DFT results

Within r²SCAN+rVV10, Imma Zn2SnO4(001) [spinel (100)] on Fm-3m LaP(100) is found to have a work of separation of 1.71 J m-2, a minimum distance across the interface d_min of 2.27 Å and an interface dipole of 0.0719 eV. LiF(110) (rock salt type) covered by Ti(0001) was studied in r²SCAN+rVV10, where its equilibrium interface separation deq equals 2.35 Å. Within r²SCAN+rVV10 with HSE06 band edges, In₂O₃(011̄2) (corundum structure) covered by Rh(001) is found to have an n-type barrier height of 0.0412 eV. orthorhombic IrGe(001) covered by hexagonal WC(101̄0) was studied in r²SCAN+rVV10, where its work of separation equals 3.12 J m-2, its minimum distance across the interface d_min equals 1.92 Å and its contact potential difference equals 0.679 eV.